r2SCAN predicts that lanthanum indium oxide (LaInO3) in P6_3cm has a La 5d PDOS per atom integrated over occupied states of 1.1, a La 5d-band center vs. VBM (occupied states) of -1.79 eV, a La 4f PDOS per atom integrated over occupied states of 0.2, a La 4f-band center vs. VBM (occupied states) of -0.84 eV, an In 5s PDOS per atom integrated over occupied states of 0.6 and an In 5s-band center vs. VBM (occupied states) of -4.18 eV. r2SCAN gives HfPd9Zn2 in P4/mmm a modulus of the zinc nuclear quadrupole coupling e²Qq/h of 0.587 MHz and a highest nuclear quadrupole resonance frequency of zinc of 0.176 MHz. r2SCAN predicts that VSn4 in Im-3m has a λ_dip (reflectance) of 540 nm and a minimum reflectance of the dip of 53 %. r2SCAN predicts that Ti3NbAl2C2 in P3m1 has an ωp of 3.12 eV, an RMS Fermi velocity of 4.03 ×10⁵ m/s, a ρλ of 22.1 ×10⁻¹⁶ Ω m², a smallest principal plasma frequency of 1.99 eV, a highest plasma frequency ωp in any direction of 3.55 eV and a figure of merit ρλ along the optimal transport axis of 17.5 ×10⁻¹⁶ Ω m². r2SCAN gives CaZnOSe in P6_3mc a VB1–VB2 splitting of 0.00 eV. r²SCAN+rVV10 predicts that RbKAgCl3 in P2_1/m has a formation energy relative to the convex hull of 47 meV atom⁻¹, a cohesive energy of 3.18 eV atom⁻¹ and a mass per unit volume of 3.03 g/cm³. r2SCAN gives TiCuGe2 in P4/nmm an imaginary dielectric function ε2 (interband only) at 3 eV of 20 and an imaginary dielectric function ε2 (interband only) at 5 eV of 11. r²SCAN+rVV10 predicts that CaY5Bi6 in C2/m has a Ca-3d N(EF) per eV per Ca atom of 0.11, an Y-4d N(EF) per eV per Y atom of 0.13, a Bi-6s N(EF) per eV per Bi atom of 0.002 and a Bi-6p N(EF) per eV per Bi atom of 0.27. r²SCAN shifted to the HSE06 gap with spin–orbit coupling predicts that TlPbLaBr6 in P-31c has a n(0) of 1.97, a high-frequency relative permittivity of 3.90, a real part of the complex refractive index at 589 nm of 2.05, a birefringence Δn at long wavelengths of 0.047, a 589 nm birefringence of 0.054 and an Abbe no. of 17. r2SCAN predicts that Mg5IrPd4 in P4/mmm has a σ_abs/V for a small spherical nanoparticle in water at λ = 400–700 nm of 26 μm²/μm³ and a σ_abs/V for a small spherical nanoparticle in water at λ = 700–1350 nm of 4.2 μm²/μm³. r2SCAN gives TbPtAl in Pnma a reflectivity (450 nm) of 50 %, a reflectivity (550 nm) of 49 %, a reflectivity (633 nm) of 57 % and a reflectivity (650 nm) of 57 %. r2SCAN gives Ca2ZrIr4Ga3 in P-4m2 a V/N of 19.0 Å^3/atom.